Q: What does r²SCAN give for the (100) face of Ti₂VGe₂ (P4/mbm) (t_film = 6.5 Å)?
A: The mean nearest-neighbour (NN) spacing is 2.564 Å, the film thickness measured between the outermost atomic centers is 5.378 Å and the minimum interatomic distance is 2.548 Å.

Task: estimate the GGA-PBEsol result for the (100) face of RbLiO (Pnma) (t_film = 9.7 Å).
Answer: mean nearest-neighbour (NN) spacing 2.148 Å, film thickness measured between the outermost atomic centers 6.925 Å and minimum interatomic distance 1.825 Å

Q: What does GGA-PBEsol give for the (100) face of Nb₄CrN₅ (I4/m) (t_film = 10.3 Å)?
A: The mean nearest-neighbour (NN) spacing is 2.052 Å, the film thickness measured between the outermost atomic centers is 9.630 Å and the minimum interatomic distance is 1.921 Å.

Q: What does GGA-PBEsol give for the (001) face of MnCo₄Ge₆ (I4̄2m) (t_film = 8.5 Å)?
A: The mean nearest-neighbour (NN) spacing is 2.326 Å, the film thickness measured between the outermost atomic centers is 8.094 Å and the minimum interatomic distance is 2.240 Å.

Q: What does r²SCAN give for the (010) face of AgHg₂InS₄ (Cm) (t_film = 10.3 Å)?
A: The mean nearest-neighbour (NN) spacing is 2.457 Å, the film thickness measured between the outermost atomic centers is 8.784 Å and the minimum interatomic distance is 2.331 Å.

Q: What does r²SCAN give for the (112̄0) face of Zr₆InC (R3̄) (t_film = 4.3 Å)?
A: The mean nearest-neighbour (NN) spacing is 2.308 Å, the film thickness measured between the outermost atomic centers is 3.243 Å and the minimum interatomic distance is 2.129 Å.

Q: What does r²SCAN give for the (10-11) surface of IrPd2Sn4 (R-3m) (10.8 Å film)?
A: The mean nearest-neighbour (NN) spacing is 2.672 Å, the film thickness measured between the outermost atomic centers is 9.228 Å and the minimum interatomic distance is 2.606 Å.

Q: What does GGA-PBEsol give for the (001) surface of NbRh (P2/m) (11.3 Å film)?
A: The mean nearest-neighbour (NN) spacing is 2.648 Å, the film thickness measured between the outermost atomic centers is 9.112 Å and the minimum interatomic distance is 2.626 Å.

Task: estimate the r²SCAN result for the (010) face of Au₅Cu (Amm2) (t_film = 7.1 Å).
Answer: mean nearest-neighbour (NN) spacing 2.659 Å, film thickness measured between the outermost atomic centers 5.824 Å and minimum interatomic distance 2.473 Å

Q: What does r²SCAN give for the (010) face of Sc₂Ag₂SnS₆ (C2/m) (t_film = 16.7 Å)?
A: The mean nearest-neighbour (NN) spacing is 2.540 Å, the film thickness measured between the outermost atomic centers is 15.07 Å and the minimum interatomic distance is 2.450 Å.

Task: estimate the HSE result for the (112̄0) face of MgCN₂ (R3̄m) (t_film = 6.5 Å).
Answer: mean nearest-neighbour (NN) spacing 1.435 Å, film thickness measured between the outermost atomic centers 5.033 Å and minimum interatomic distance 1.216 Å

Q: What does r²SCAN give for the (010) face of Y₆RuRh₅ (Cmmm) (t_film = 14.3 Å)?
A: The mean nearest-neighbour (NN) spacing is 2.885 Å, the film thickness measured between the outermost atomic centers is 12.13 Å and the minimum interatomic distance is 2.772 Å.

Task: estimate the r²SCAN result for the (112̄0) face of BaIrGa₂ (R3̄m) (t_film = 6.4 Å).
Answer: mean nearest-neighbour (NN) spacing 2.709 Å, film thickness measured between the outermost atomic centers 4.973 Å and minimum interatomic distance 2.435 Å

Task: estimate the r²SCAN result for the (101̄0) face of PdPtSb₂ (P3̄m1) (t_film = 3.6 Å).
Answer: mean nearest-neighbour (NN) spacing 2.671 Å, film thickness measured between the outermost atomic centers 1.938 Å and minimum interatomic distance 2.660 Å

Task: estimate the GGA-PBEsol result for a (110)-oriented film of Co₃Pt₂Al (approximately 8 Å in thickness, {110}-oriented in the parent tetragonal frame, manganese in place of the outermost aluminum).
Answer: mean nearest-neighbour (NN) spacing 2.460 Å, separation of the outermost nuclei along the surface normal 5.998 Å and first-neighbor distance from a substitutional site to the film's host atoms 2.455 Å

Task: estimate the r²SCAN result for the (010) surface of Hf2CoAu (P21/m) (4.2 Å film).
Answer: mean nearest-neighbour (NN) spacing 2.471 Å, film thickness measured between the outermost atomic centers 2.483 Å and minimum interatomic distance 2.377 Å

Task: estimate the HSE result for the (110) face of chalcopyrite In₀.₅Ga₀.₅As (t_film = 8.3 Å).
Answer: mean nearest-neighbour (NN) spacing 2.492 Å, film thickness measured between the outermost atomic centers 6.952 Å and minimum interatomic distance 2.427 Å

Q: What does r²SCAN give for the (101̄0) face of Sc₂C (P3̄m1) (t_film = 5.7 Å)?
A: The mean nearest-neighbour (NN) spacing is 2.183 Å, the film thickness measured between the outermost atomic centers is 4.343 Å and the minimum interatomic distance is 2.153 Å.

Task: estimate the HSE result for the (112̄0) face of RbY₂TlS₄ (P6̄m2) (t_film = 8.0 Å).
Answer: mean nearest-neighbour (NN) spacing 2.743 Å, film thickness measured between the outermost atomic centers 7.390 Å and minimum interatomic distance 2.555 Å

Task: estimate the r²SCAN result for the (11-20) surface of CaPtGa (P-6m2) (4.3 Å film).
Answer: mean nearest-neighbour (NN) spacing 2.605 Å, film thickness measured between the outermost atomic centers 3.194 Å and minimum interatomic distance 2.447 Å

Task: estimate the HSE result for the (112̄0) face of CsSrBr₃ (R3̄) (t_film = 8.1 Å).
Answer: mean nearest-neighbour (NN) spacing 3.097 Å, film thickness measured between the outermost atomic centers 6.778 Å and minimum interatomic distance 2.919 Å

Q: What does GGA-PBEsol give for the (112̄0) face of SrMgZn (P6̄m2) (t_film = 7.2 Å)?
A: The mean nearest-neighbour (NN) spacing is 2.922 Å, the film thickness measured between the outermost atomic centers is 4.990 Å and the minimum interatomic distance is 2.668 Å.

Q: What does GGA-PBEsol give for the (110) face of Co₂Pt₂Cu (Imm2) (t_film = 6.4 Å)?
A: The mean nearest-neighbour (NN) spacing is 2.480 Å, the film thickness measured between the outermost atomic centers is 4.385 Å and the minimum interatomic distance is 2.411 Å.

Task: estimate the HSE result for the (010) face of Ag₂HgSiS₃Te (Cm) (t_film = 4.0 Å).
Answer: mean nearest-neighbour (NN) spacing 2.338 Å, film thickness measured between the outermost atomic centers 3.480 Å and minimum interatomic distance 2.132 Å

Task: estimate the HSE result for the (001) face of NiV₂O₆ (C2/c) (t_film = 5.3 Å).
Answer: mean nearest-neighbour (NN) spacing 1.693 Å, film thickness measured between the outermost atomic centers 6.982 Å and minimum interatomic distance 1.559 Å

Task: estimate the GGA-PBEsol result for the (101̄0) face of Au (t_film = 11.1 Å).
Answer: mean nearest-neighbour (NN) spacing 2.806 Å, film thickness measured between the outermost atomic centers 9.576 Å and minimum interatomic distance 2.781 Å

Task: estimate the r²SCAN result for the (100) face of NbNi₂Si₂ (I4/mmm) (t_film = 7.2 Å).
Answer: mean nearest-neighbour (NN) spacing 2.300 Å, film thickness measured between the outermost atomic centers 5.782 Å and minimum interatomic distance 2.206 Å

Task: estimate the r²SCAN result for the (112̄0) face of SrNiCuSi (P6̄m2) (t_film = 6.1 Å).
Answer: mean nearest-neighbour (NN) spacing 2.481 Å, film thickness measured between the outermost atomic centers 5.169 Å and minimum interatomic distance 2.241 Å

Task: estimate the HSE result for the (010) face of Cu₂CdGeSSe₃ (Cm) (t_film = 8.0 Å).
Answer: mean nearest-neighbour (NN) spacing 2.322 Å, film thickness measured between the outermost atomic centers 8.333 Å and minimum interatomic distance 2.161 Å

Task: estimate the r²SCAN result for the (110) face of TaMo (I4/mmm) (t_film = 8.0 Å).
Answer: mean nearest-neighbour (NN) spacing 2.668 Å, film thickness measured between the outermost atomic centers 6.159 Å and minimum interatomic distance 2.554 Å

Task: estimate the r²SCAN result for the (101) face of Nb₄GaGe (P4/mcc) (t_film = 6.0 Å).
Answer: mean nearest-neighbour (NN) spacing 2.593 Å, film thickness measured between the outermost atomic centers 4.599 Å and minimum interatomic distance 2.555 Å

Q: What does r2SCAN+D3(BJ) give for a 2D slab of Sb₂SeTe₂ (P1̄) (1-layer-thick film)?
A: The mean nearest-neighbour (NN) spacing is 2.921 Å, the separation of the outermost nuclei along the surface normal is 7.422 Å, the cell parameter a is 4.178 Å and the unit-cell edge length b is 11.06 Å.